At the rev-vdW-DF2 level, the N2 adsorbate on a tetragonal MoSi2(112) slab with Si termination and a pre-existing Si adlayer of 16.9 atoms/nm² (1.24 nm² cell) (remark: the surface itself rearranges; the layer rearranges into a lower form than its reference; the layer has a lower arrangement that the search missed) shows a N-N bond length within the adsorbate of 1.10 Å.